First-principles data

HInO2 (space group P213, cubic), neutral In monovacancy, supercell size: 64 atoms, reference: pure elements by DFT-LDA (remark: doubtful: it includes the strain energy of another functional's geometry) → energy of formation 9.48 eV
Nb5BSi3 (space group P63/mcm, hexagonal) by OFR2 → DOS within ~0.4 eV of EF 0.459 states/eV per atom
Ti5TaCo6 (space group Cmmm) by MACE-MPA-0 (machine-learned potential) → V/N 13.5 Å³ per atom
ZnIn2Se4, Cu substituting for Zn in a sheet, 1 in 4 by r²SCAN+D3(BJ) (remark: doubtful: it includes the strain energy of another functional's geometry) → energy of substitution 1.67 eV
Ga2Pt9Ta (space group P4/mmm, tetragonal), neutral Ga monovacancy, supercell size: 24 atoms, reference: pure elements by DFT (PBEsol) → energy of formation 2.64 eV
HfZnN2 (space group P3m1, trigonal), Ge dopant on a N site (6-fold site), on 1 of 18 sublattice sites by hybrid DFT (HSE06) (remark: doubtful: it includes the strain energy of another functional's geometry) → energy of substitution 4.83 eV
Hg2Cd2STe3 (space group R3m, rhombohedral), Se dopant on a S site, on 1 of 4 sublattice sites by hybrid DFT (HSE06) → computed HOMO-LUMO energy gap ΔEHL 0.146 eV
W2CuCaO8 (space group P-1, triclinic), F dopant on an O site (site 4 of 4), on 1 of 32 sublattice sites by DFT (PBEsol) → net spin magnetic moment per cell 3 Bohr magnetons, maximum atom-resolved spin moment 0.489 Bohr magnetons